Calculated properties

CdSmCsTe3 (Cmcm, orthorhombic), (001) surface plane
functional: HSE06, as a correction to r2SCAN+rVV10
remark: 4f levels left out
ionization potential from the HSE06 hybrid functional: 4.62 eV
electron affinity χ calculated with HSE06: 2.62 eV

SrCuScTe3 (Cmcm), (011) surface
functional: HSE06, as a correction to r2SCAN+rVV10
ionization potential from the HSE06 hybrid functional: 5.11 eV
electron affinity χ calculated with HSE06: 4.35 eV

HgLiPS4 (I-4, tetragonal), (100) surface plane
functional: HSE06, as a correction to r2SCAN+rVV10
ionization potential from the HSE06 hybrid functional: 6.71 eV
electron affinity χ calculated with HSE06: 3.33 eV

CaHfB2O6 (R-3, rhombohedral), (01-12) surface plane
functional: HSE06, as a correction to r2SCAN+rVV10
ionization potential from the HSE06 hybrid functional: 8.71 eV
E_vac − E_CBM (HSE06, most stable face): 1.71 eV

CoY3O6 (R-3, rhombohedral), (21-34) surface plane, against: CdTe
functional: HSE06, as a correction to r2SCAN+rVV10
remark: about 0.6 eV more on a face of like energy
ionization potential from the HSE06 hybrid functional: 5.97 eV
electron affinity χ calculated with HSE06: 1.44 eV

NbBaO2N (P4/mmm, tetragonal), (201) surface plane
functional: HSE06, as a correction to r2SCAN+rVV10
ionization potential from the HSE06 hybrid functional: 4.67 eV
E_vac − E_CBM (HSE06, most stable face): 3.63 eV

corundum-type Ga2O3, (0001) surface plane
functional: HSE06, as a correction to r2SCAN+rVV10
ionization potential from the HSE06 hybrid functional: 7.75 eV
electron affinity χ calculated with HSE06: 3.05 eV
experiment: Ga2O3 (C2/m): electron affinity 4 eV

GeSi7 (P-43m, cubic), (311) surface plane
functional: HSE06, as a correction to r2SCAN+rVV10
ionization potential from the HSE06 hybrid functional: 5.13 eV
E_vac − E_CBM (HSE06, most stable face): 4.17 eV

Sn5BF13 (P21/c, monoclinic), (100) surface plane
functional: HSE06, as a correction to r2SCAN+rVV10
ionization potential from the HSE06 hybrid functional: 7.60 eV
E_vac − E_CBM (HSE06, most stable face): 2.68 eV

CuYBaS3 (Cmcm, orthorhombic), (130) surface plane
functional: HSE06, as a correction to r2SCAN+rVV10
ionization potential from the HSE06 hybrid functional: 4.58 eV
E_vac − E_CBM (HSE06, most stable face): 2.49 eV

B-site ordered inverse spinel Fe2NiO4 (P4122, tetragonal), (110) surface plane
functional: HSE06, as a correction to r2SCAN+rVV10
remark: about 0.5 eV more on a face of like energy
ionization potential from the HSE06 hybrid functional: 6.36 eV
E_vac − E_CBM (HSE06, most stable face): 3.43 eV

CdCN2 (R-3m, rhombohedral), (01-12) surface plane, atoms: as cut
functional: HSE06, as a correction to r2SCAN+rVV10
ionization potential from the HSE06 hybrid functional: 5.56 eV
electron affinity χ calculated with HSE06: 1.88 eV